Calculated properties

Calculations on ordered AlP0.75As0.25 [#24] with PET-MAD-S 1.6+D3(BJ) (machine-learned potential) yield a G_Hill of 45.83 GPa, a Young's modulus E in the Hill approximation of 115.1 GPa and a Γ-point frequency of the computational cell's topmost phonon branch of 467.8 cm-1.

With EAM (force field), we obtain for TiMoAl6 [#12] (remark: doubtful: it relaxed to a cell whose proportions differ from the given one's by over 8%) a G_Hill of 20.71 GPa, a Young's modulus E in the Hill approximation of 54.72 GPa, a Hill-averaged Poisson ratio of 0.321, a longitudinal sound velocity vl (polycrystalline) of 4.590 km s⁻¹, a transverse wave speed cT in a polycrystalline solid of 2.356 km s⁻¹ and a Debye characteristic temperature from elastic data of 305.5 K.

Calculations on Y4SbAsS3 [#187] with r²SCAN (remark: doubtful: differences from other cells or methods may come from unequal k-meshes, smearings or other settings) yield a G_Hill of 35.72 GPa, a Young's modulus E in the Hill approximation of 90.99 GPa, a stiffness matrix element C11 of 116.1 GPa, a stiffness matrix element C12 of 53.89 GPa, a stiffness matrix element C13 of 34.15 GPa and a stiffness matrix element C33 of 127.0 GPa.

Calculations on Nb2Co2NiPtSi4 [#21] with MACE-MPA-0 (machine-learned potential) yield a G_Hill of 85.71 GPa, a Young's modulus E in the Hill approximation of 229.1 GPa, a Γ-point frequency of the computational cell's topmost phonon branch of 507.6 cm-1 and an E_mix (ref. NbCoNiSi2 and NbCoPtSi2, both I-4m2) of -3.010 meV/atom.

Calculations on W2MoSi6 [C222] with PBE (remark: doubtful) yield a G_Hill of 148.9 GPa, a Young's modulus E in the Hill approximation of 363.2 GPa, a Hill-averaged Poisson ratio of 0.220, a longitudinal sound velocity vl (polycrystalline) of 6.952 km s⁻¹, a transverse wave speed cT in a polycrystalline solid of 4.166 km s⁻¹ and a Debye characteristic temperature from elastic data of 574.9 K.

With PBEsol, we obtain for GaAlAsSb [#156] a G_Hill of 34.12 GPa, a Young's modulus E in the Hill approximation of 86.23 GPa, a stiffness matrix element C11 of 112.2 GPa, a stiffness matrix element C12 of 40.70 GPa and a stiffness matrix element C13 of 28.23 GPa.

Calculations on AlInI6O18 [P3] with SevenNet-0+D3(BJ) (machine-learned potential) yield a G_Hill of 15.51 GPa, a Young's modulus E in the Hill approximation of 39.87 GPa, a Γ-point frequency of the computational cell's topmost phonon branch of 780.0 cm-1, an E_mix (ref. AlI3O9 and InI3O9, both P63) of 0.921 meV/atom, a Hill-averaged Poisson ratio of 0.285 and a longitudinal sound velocity vl (polycrystalline) of 3.194 km s⁻¹.

With PET-OMat-S+D3(BJ) (machine-learned potential), we obtain for ScInAl4N6 [#8] a G_Hill of 91.72 GPa and a Young's modulus E in the Hill approximation of 234.5 GPa.

With MACE-MPA-0 (machine-learned potential), we obtain for CoPdNi [#156] a G_Hill of 87.51 GPa, a Young's modulus E in the Hill approximation of 227.3 GPa, a stiffness matrix element C11 of 319.7 GPa, a stiffness matrix element C12 of 139.2 GPa, a stiffness matrix element C13 of 105.9 GPa and a stiffness matrix element C33 of 351.6 GPa.

With PET-OMAD-S (machine-learned potential), we obtain for zinc blende Sn0.5Ge0.5 a G_Hill of 25.12 GPa, a Young's modulus E in the Hill approximation of 64.40 GPa, a stiffness matrix element C11 of 72.19 GPa, a stiffness matrix element C12 of 37.64 GPa, a stiffness matrix element C44 of 32.29 GPa and a Hill-averaged Poisson ratio of 0.282.

With GFN1-xTB (tight binding), we obtain for InGa5Al2P6Sb2 [Fmm2] a G_Hill of 31.48 GPa, a Young's modulus E in the Hill approximation of 81.77 GPa, a Γ-point frequency of the computational cell's topmost phonon branch of 371.0 cm-1, an E_mix (ref. Ga3AlP3Sb and In3AlP3Sb, both Pmm2) of -72.04 meV/atom, a Hill-averaged Poisson ratio of 0.299 and a hardness (Vickers, empirical estimate) of 4.753 GPa.

With PET-OMat-S (machine-learned potential), we obtain for CoPdSi2 [#4] a G_Hill of 52.56 GPa, a Young's modulus E in the Hill approximation of 143.9 GPa, a Hill-averaged Poisson ratio of 0.368, a longitudinal sound velocity vl (polycrystalline) of 5.878 km s⁻¹, a transverse wave speed cT in a polycrystalline solid of 2.682 km s⁻¹ and a Debye characteristic temperature from elastic data of 386.9 K.

Calculations on TiAsCl [#156] with PET-MAD-S 1.6+D3(BJ) (machine-learned potential) yield a G_Hill of 27.92 GPa, a Young's modulus E in the Hill approximation of 67.82 GPa, a stiffness matrix element C11 of 111.2 GPa, a stiffness matrix element C12 of 29.30 GPa, a stiffness matrix element C13 of 10.14 GPa and a stiffness matrix element C33 of 58.66 GPa.

With SevenNet-0 (machine-learned potential), we obtain for Mo12IrRhNi2 [#202] a G_Hill of 72.64 GPa, a Young's modulus E in the Hill approximation of 199.6 GPa, a Γ-point frequency of the computational cell's topmost phonon branch of 239.5 cm-1 and an E_mix (ref. Mo6IrNi and Mo6RhNi, both Pm-3) of -0.863 meV/atom.

With PET-OMat-S (machine-learned potential), we obtain for W6Cr7 [#166] a G_Hill of 71.38 GPa, a Young's modulus E in the Hill approximation of 195.2 GPa, a stiffness matrix element C11 of 351.9 GPa, a stiffness matrix element C12 of 197.0 GPa, a stiffness matrix element C13 of 184.6 GPa and a stiffness matrix element C33 of 377.8 GPa.

With MACE-MPA-0+D3(BJ) (machine-learned potential), we obtain for SnGe2N4 [#11] a G_Hill of 47.23 GPa, a Young's modulus E in the Hill approximation of 129.7 GPa, a Hill-averaged Poisson ratio of 0.373, a hardness (Vickers, empirical estimate) of 7.132 GPa, a longitudinal sound velocity vl (polycrystalline) of 6.516 km s⁻¹ and a transverse wave speed cT in a polycrystalline solid of 2.935 km s⁻¹.